First-principles data

Sr2CN2BrI [Cm]
functional: HSE06+BSE
ground-state direct-exciton binding energy: 1.059 eV
BSE refractive index at 589 nm: 2.021

MgZrSiO5 [Cc]
functional: HSE06+BSE
ground-state direct-exciton binding energy: 1.101 eV
EX (lowest bright state): 5.153 eV
BSE refractive index at 589 nm: 1.925

delafossite CuAlO2 [R-3m], biaxially strained by -1% in the (11-20) plane
functional: HSE06+BSE
ground-state direct-exciton binding energy: 0.533 eV
EX (lowest bright state): 3.602 eV
BSE refractive index at 589 nm: 2.460

RbClF [I4/mmm]
functional: HSE06+BSE
ground-state direct-exciton binding energy: 3.533 eV
EX (lowest bright state): 3.683 eV